Calculated properties

We ran PBEsol on Ni2CuSi [I4/mmm] and found that its lowest q = 0 optical phonon frequency ν_opt (minus sign if imaginary) is 165.7 cm⁻¹.
When chalcopyrite CuGaSe2 is calculated with PBEsol, the lowest q = 0 optical phonon frequency ν_opt (minus sign if imaginary) is 63.24 cm⁻¹, the κl,avg (300 K) is 9.393 W/(m·K), the lattice thermal conductivity perpendicular to the c axis at room temperature is 9.371 W/(m·K), the κL along the c axis at room temperature is 9.436 W/(m·K) and the average lattice thermal conductivity of the isotopically pure crystal at room temperature is 9.505 W/(m·K).
When Mg2Cd3S5 [R-3m] (+2% biaxial strain in the (10-10) plane) is calculated with r²SCAN, the lowest q = 0 optical phonon frequency ν_opt (minus sign if imaginary) is 46.42 cm⁻¹, the mean electronic dielectric constant ε∞ is 6.444 and the long-wavelength index of refraction (isotropic average) is 2.538.
When AlF6LiRb2 [P-3m1] is calculated with SevenNet-l3i5 (machine-learned potential), the lowest q = 0 optical phonon frequency ν_opt (minus sign if imaginary) is 23.16 cm⁻¹.
We ran PBEsol on Ba2In3Mg [Cm] (at p = 1.5 GPa) and found that its lowest q = 0 optical phonon frequency ν_opt (minus sign if imaginary) is 60.98 cm⁻¹.
When Cl4NRe [I4] (at p = 6 GPa) is calculated with r2SCAN+rVV10, the lowest q = 0 optical phonon frequency ν_opt (minus sign if imaginary) is 146.7 cm⁻¹.
We ran PBEsol on AlZn3 [C2/m] (+2% isotropic strain within the (010) plane) and found that its lowest q = 0 optical phonon frequency ν_opt (minus sign if imaginary) is 79.37 cm⁻¹.
We ran PBEsol on Cd2Hg2S5Zn [R3m] ((0001) in-plane biaxial strain of +1.5%, no out-of-plane cell relaxation) and found that its lowest q = 0 optical phonon frequency ν_opt (minus sign if imaginary) is 23.04 cm⁻¹.